Task: estimate the r2SCAN+rVV10 result for a free-standing (1̄11) slab of monoclinic (P21/c) HfO₂ with 6 cation layers (1 Hf of the outermost cation layer replaced by Ba, with 1 O vacancy, per 44 Å² cell, no adsorbates) (remark: not checked against measurements).
Answer: solution energy (taking up rock-salt BaO and giving off monoclinic HfO2) -1.147 eV per Ba and doping-induced change in the vacuum level difference (dopant-side surface minus opposite surface) -1.91 eV